- baddeleyite-type HfO₂, S_O-Nb_Hf: DFT (r2SCAN) (remark: a level of Nb_Hf–S_O may be missing) complex binding energy (positive means attraction) for Nb_Hf¹⁺ + S_O⁴⁺ ⇌ (Nb_Hf–S_O)⁵⁺ -0.64 eV, complex binding energy (positive means attraction) for Nb_Hf¹⁺ + S_O²⁺ ⇌ (Nb_Hf–S_O)³⁺ -0.29 eV, complex binding energy (positive means attraction) for Nb_Hf¹⁺ + S_O⁰ ⇌ (Nb_Hf–S_O)¹⁺ 0.23 eV, complex binding energy (positive means attraction) for Nb_Hf⁰ + S_O⁰ ⇌ (Nb_Hf–S_O)⁰ 0.35 eV, complex binding energy (positive means attraction) for Nb_Hf¹⁻ + S_O⁰ ⇌ (Nb_Hf–S_O)¹⁻ 0.58 eV